DFT results

Q: What does MACE-MPA-0 (machine-learned potential) give for Nb₂Fe₃Pt₃ (#47)?
A: The shear modulus (VRH average) is 100.6 GPa, the Hill-averaged Young's modulus is 261.7 GPa, the Poisson's ratio (Hill) is 0.300, the longitudinal sound velocity vl (polycrystalline) is 5.098 km/s, the transverse sound velocity vt of the polycrystalline aggregate is 2.724 km/s and the θD from elastic constants is 372.7 K.

Q: What does PET-OMat-S (machine-learned potential) give for Y4AsSb2Se (Imma) (Imma order with 62% unlike pairs)?
A: The shear modulus (VRH average) is 39.23 GPa, the Hill-averaged Young's modulus is 98.01 GPa, the maximum zone-centre phonon frequency ω_max of the modelled cell is 194.1 cm⁻¹, the energy relative to the ordered P2/m structure is 19.78 meV per atom, the Poisson's ratio (Hill) is 0.249 and the longitudinal sound velocity vl (polycrystalline) is 4.519 km/s.

Task: estimate the SevenNet-l3i5 (machine-learned potential) result for MgLuNi₂P₂ (#164).
Answer: shear modulus (VRH average) 40.98 GPa, Hill-averaged Young's modulus 108.6 GPa, elastic stiffness coefficient c11 235.1 GPa, elastic stiffness coefficient c12 116.5 GPa, elastic stiffness coefficient c13 72.03 GPa and elastic stiffness coefficient c33 90.12 GPa

Task: estimate the SevenNet-0 (machine-learned potential) result for L21 TiFe₂Ga (remark: doubtful: the cell is unstable against strain in DFT).
Answer: shear modulus (VRH average) 44.30 GPa, Hill-averaged Young's modulus 122.3 GPa, elastic stiffness coefficient c11 221.0 GPa, elastic stiffness coefficient c12 146.3 GPa, elastic stiffness coefficient c44 49.69 GPa and Poisson's ratio (Hill) 0.381

Task: estimate the MACE-MPA-0 (machine-learned potential) result for PtNi3Al4 (Im-3m).
Answer: shear modulus (VRH average) 45.90 GPa, Hill-averaged Young's modulus 126.6 GPa, elastic stiffness coefficient c11 190.3 GPa, elastic stiffness coefficient c12 167.5 GPa, elastic stiffness coefficient c44 104.5 GPa and Poisson's ratio (Hill) 0.380

Q: What does PET-OMat-S (machine-learned potential) give for MgSc3Ru6Ni2 (R3m)?
A: The shear modulus (VRH average) is 50.95 GPa, the Hill-averaged Young's modulus is 139.0 GPa, the elastic stiffness coefficient c11 is 251.6 GPa, the elastic stiffness coefficient c12 is 181.9 GPa, the elastic stiffness coefficient c13 is 105.7 GPa and the elastic stiffness coefficient c33 is 256.3 GPa.

Task: estimate the GFN1-xTB (tight binding) result for TaNb9 (P4/mmm).
Answer: shear modulus (VRH average) 40.55 GPa, Hill-averaged Young's modulus 108.2 GPa, elastic stiffness coefficient c11 154.0 GPa, elastic stiffness coefficient c12 87.74 GPa, elastic stiffness coefficient c13 85.98 GPa and elastic stiffness coefficient c33 152.3 GPa

Q: What does MACE-MPA-0 (machine-learned potential) give for Ca₂Ni₆GaC (#166)?
A: The shear modulus (VRH average) is 45.37 GPa, the Hill-averaged Young's modulus is 119.2 GPa, the elastic stiffness coefficient c11 is 166.0 GPa, the elastic stiffness coefficient c12 is 73.38 GPa, the elastic stiffness coefficient c13 is 82.27 GPa and the elastic stiffness coefficient c33 is 151.0 GPa.

Q: What does MACE-MPA-0 (machine-learned potential) give for LiLa2AgO2Se2 (P-4m2)?
A: The shear modulus (VRH average) is 33.34 GPa, the Hill-averaged Young's modulus is 86.28 GPa, the elastic stiffness coefficient c11 is 135.5 GPa, the elastic stiffness coefficient c12 is 41.82 GPa, the elastic stiffness coefficient c13 is 48.50 GPa and the elastic stiffness coefficient c33 is 89.29 GPa.

Task: estimate the PET-OMat-S (machine-learned potential) result for Ba2GeTe3 (P-3m1) (on the lattice of Ba2SnTe3).
Answer: shear modulus (VRH average) 16.28 GPa, Hill-averaged Young's modulus 40.17 GPa, elastic stiffness coefficient c11 44.26 GPa, elastic stiffness coefficient c12 11.33 GPa, elastic stiffness coefficient c13 18.01 GPa and elastic stiffness coefficient c33 43.73 GPa

Task: estimate the PET-MAD-S 1.6 (machine-learned potential) result for HgZn₃S₃Te (#160).
Answer: shear modulus (VRH average) 22.44 GPa, Hill-averaged Young's modulus 59.88 GPa, elastic stiffness coefficient c11 89.83 GPa, elastic stiffness coefficient c12 39.52 GPa, elastic stiffness coefficient c13 42.64 GPa and elastic stiffness coefficient c33 118.0 GPa

Task: estimate the PET-OMat-S (machine-learned potential) result for RhCo₂Ni₈ (#12).
Answer: shear modulus (VRH average) 94.72 GPa, Hill-averaged Young's modulus 244.2 GPa, Poisson's ratio (Hill) 0.289, longitudinal sound velocity vl (polycrystalline) 5.841 km/s, transverse sound velocity vt of the polycrystalline aggregate 3.183 km/s and θD from elastic constants 473.2 K